Calculated properties

When interstitial oxygen in amorphous InGaZnO4 (at a site where it rests at charge 0 as a peroxide ion, with O bonded to Ga at 2.05 Å, and O bonded to In at 2.15 Å, In at 2.21 Å, In at 2.65 Å) is calculated with DD-PBE0 (remark: a learned potential made the glass; not checked against measurements, and a related check on crystals missed; one site in one model), the transition level (0/−2) below E_c is 1.16 eV and the transition level (0/−2) above E_v is 2.27 eV.